Calculated properties

r²SCAN, at 300 K with vibrations gives BeGeP<sub>2</sub> in I-42d a phonon-corrected volume V at room temperature from the r2SCAN meta-GGA of 17.63 A^3/atom. DFT (r2SCAN) predicts that NbO<sub>2</sub>F in Cc has a magnetization M of 0.0 μ_B/atom. PBEsol, with HSE06's band energies predicts that ordered ZnTe<sub>0.5</sub>Se<sub>0.5</sub> in P-4m2 has a weighted electron mobility μ(m*<sub>DOS</sub>/m<sub>e</sub>)^(3/2) of 48 cm2/V·s and a mobility of electrons along the unique axis c of a uniaxial crystal of 960 cm2/V·s. DFT (r2SCAN) gives Cu<sub>2</sub>MgSnTe<sub>4</sub> in I-42m an a-axis lattice thermal conductivity at room temperature (r2SCAN, phonon BTE) of 6.43 W/m·K, a κ<sub>L</sub> along b at room temperature (r2SCAN, phonon BTE) of 6.43 W/m·K, a κ<sub>L</sub> along c at room temperature (r2SCAN-BTE) of 5.32 W/m·K, a mean free path above which phonons carry half of the heat at room temperature (Boltzmann transport, r²SCAN) of 118.0 nm, a Tr(κ<sub>L</sub>)/3 of the isotopically pure material at room temperature (BTE, r2SCAN functional) of 6.16 W/m·K and a 4ph scattering rate Γ<sub>4ph</sub> normalised by the total rate for heat-carrying modes at room temperature (BTE with r2SCAN force constants) of 17.8 %. DFT (r2SCAN) gives ordered Ga<sub>0.25</sub>Al<sub>0.75</sub>N in Pm an a-axis lattice thermal conductivity at room temperature (r2SCAN, phonon BTE) of 123.14 W/m·K, a κ<sub>L</sub> along b at room temperature (r2SCAN, phonon BTE) of 174.80 W/m·K, a κ<sub>L</sub> along c at room temperature (r2SCAN-BTE) of 130.66 W/m·K, a mean free path above which phonons carry half of the heat at room temperature (Boltzmann transport, r²SCAN) of 517.1 nm, a Tr(κ<sub>L</sub>)/3 of the isotopically pure material at room temperature (BTE, r2SCAN functional) of 148.45 W/m·K and a 4ph scattering rate Γ<sub>4ph</sub> normalised by the total rate for heat-carrying modes at room temperature (BTE with r2SCAN force constants) of 1.9 %. DFT (r2SCAN) predicts that TiS in P-6m2 has a modulus of rigidity (G) of 107 GPa and a Young's modulus of 259 GPa. DFT (r2SCAN) predicts that MgAg2Zn in Fm-3m has a ρ<sub>ph</sub>(300 K) along the best-conducting direction (r2SCAN) of 4.78 micro-ohm cm, a r2SCAN electrical resistivity anisotropy ratio (max/min) of 1.00, a phonon-limited resistivity at 77 K from the Ziman formula (r2SCAN) of 0.97 micro-ohm cm, a r2SCAN relative temperature coefficient of the electron-phonon resistivity, d(ln ρ)/dT, at room temperature of 0.348 % per K, a r2SCAN Drude scattering time τ at room temperature of 12.8 fs and a r2SCAN plasma frequency of 8.94 eV. hybrid DFT (HSE06) predicts that CsAlS<sub>2</sub> in C2/c has a calculated lowest direct bandgap of 4.68 eV and a calculated E<sub>g</sub>^SOC of 4.67 eV. hybrid DFT (HSE06) predicts that In<sub>2</sub>SnSe in I-42d has a calculated lowest direct bandgap of 0.13 eV. r²SCAN+rVV10 gives NaAlPH in P3m1 (temperature: 300) a κ<sub>L</sub> along c at room temperature (r2SCAN-BTE) of 2.44 W/m·K. DFT (r2SCAN) predicts that ScHfGe<sub>4</sub> in Amm2 has an E<sub>f</sub> of -0.5 eV per atom. DD-r²SCANH with spin-orbit coupling gives ZnBeGe<sub>2</sub>N<sub>4</sub> in Pc a bandgap difference (lowest direct − fundamental, DD-r2SCANH) of 0.00 eV. r²SCAN+U predicts that SrV<sub>3</sub>O<sub>8</sub> in C2/m has a calculated energy gap of 0.9 eV. r²SCAN+rVV10 gives V<sub>2</sub>In in I4/mmm a magnetization M of 0.0 μ_B/atom. Boltzmann equation in r²SCAN+U predicts that LaMoO<sub>3</sub> in Pnma (temperature: 300) (remark: without scattering by spins) has a κ<sub>l</sub>,avg at room temperature from r²SCAN+U of 5.26 W/m·K, a r2SCAN+U BTE phonon thermal conductivity κ<sub>ph</sub> in the direction of poorest heat conduction at room temperature of 5.05 W/m·K and a κ<sub>L</sub>,max/κ<sub>L</sub>,min at room temperature from the r²SCAN+U phonon BTE of 1.08. DFT (r2SCAN) gives a (101)-oriented surface of CaAgZn in Pnma a workfunction of 3.0 eV.